Calculated properties

ZnInMgSr (R3m), constrained to the SrMgAgZn lattice; r2SCAN+SOC; density of states within about 0.2 eV of the Fermi level: 0.555 states/eV per atom; mean Fermi velocity: 5.061 10⁵ m/s
TiW₂Si₂C₅ (R3m), +3% [0001] uniaxial strain, lateral dimensions fixed; r2SCAN; density of states within about 0.2 eV of the Fermi level: 0.334 states/eV per atom; energy relative to the unstrained cell: 13.21 meV/atom; uniaxial stress, positive in tension: 11.62 GPa